Simulation summary

With HSE06, we obtain for $\mathrm{v_{Ni}}^{0}$ (site 2 of 2) in hexagonal platinum nickel germanide (PtNi$_{6}$Ge) (P$\bar{6}$m2, #187) (24-atom host supercell) a DOS within ~0.4 eV of E$_{F}$ of 0.346 states/eV per atom, a degree of spin polarisation around E$_{F}$ of -28.35 %, a total spin magnetic moment of the cell of 13.82 μB and a maximum local spin moment of 0.926 μB.
Calculations on cubic V-Mo compound V$_{3}$Mo (Fm$\bar{3}$m, #225) with r2SCAN+D3(BJ) yield a DOS within ~0.4 eV of E$_{F}$ of 1.330 states/eV per atom.
With r2SCAN, we obtain for $\mathrm{As_{S}}$ (site 2 of 7) in trigonal TiSn$_{3}$S$_{7}$Te (P3m1, #156) (1 out of 21) a DOS within ~0.4 eV of E$_{F}$ of 0.293 states/eV per atom.
Calculations on Ni2MnFe (C2) with HSEsol yield a DOS within ~0.4 eV of E$_{F}$ of 0.308 states/eV per atom, a degree of spin polarisation around E$_{F}$ of -26.42 % and a maximum local spin moment of 3.734 μB.
Calculations on $\mathrm{Sn_{Ti}}$ (site 3 of 3) in rhombohedral titanium selenide (Ti$_{2}$Se$_{3}$) (R$\bar{3}$, #148) (dopant: Sn, 25%) with WC (remark: doubtful: the average over energy may be far from the value at the Fermi level itself, and can even change the other way) yield a DOS within ~0.4 eV of E$_{F}$ of 0.683 states/eV per atom.
Calculations on Ga substituting for Ti (3-fold site) in Ti8C5 (R-3m) (1 in 16) with HSE06 yield a DOS within ~0.4 eV of E$_{F}$ of 0.317 states/eV per atom.
With PBEsol, we obtain for $\mathrm{Sc_{Ca}}$ in hexagonal Ca-In compound CaIn$_{3}$ (P6$_{3}$/mmc, #194) (1 out of 6) a DOS within ~0.4 eV of E$_{F}$ of 0.489 states/eV per atom.
With OFR2, we obtain for Nb substituting for Pt (site 3 of 3) in Pt3Al (P4/mbm) (1 in 24) a DOS within ~0.4 eV of E$_{F}$ of 0.443 states/eV per atom.
With rev-vdW-DF2, we obtain for Zr3SnSe6Te2 (P1) a DOS within ~0.4 eV of E$_{F}$ of 0.302 states/eV per atom and a mixing enthalpy with respect to Cc Zr$_{2}$Se$_{3}$Te and Cc Sn$_{2}$Se$_{3}$Te of 30.84 meV/atom.
With HSE06, we obtain for WZn6 (Fm-3m) (remark: doubtful) a DOS within ~0.4 eV of E$_{F}$ of 0.421 states/eV per atom.
With r2SCAN, we obtain for $\mathrm{N_{S}}$ (next to 4 Sc and 2 Sn) in tetragonal scandium tin sulfide (Sc$_{2}$SnS$_{4}$) (P4/mmm, #123) (dopant: N, 12.5%) a DOS within ~0.4 eV of E$_{F}$ of 0.251 states/eV per atom.
With HSE06, we obtain for $\mathrm{v_{Sc}}^{0}$ in tetragonal scandium zirconium indium nitride (ScZr$_{2}$InN) (P4/mmm, #123) (30-atom host supercell) a DOS within ~0.4 eV of E$_{F}$ of 0.461 states/eV per atom.